First-principles data

GGA-PBEsol gives Ir3Rh in C2/m a min. Rh–1NN distance of 2.691 Å and a first-shell Rh bond distance (max.) of 2.713 Å.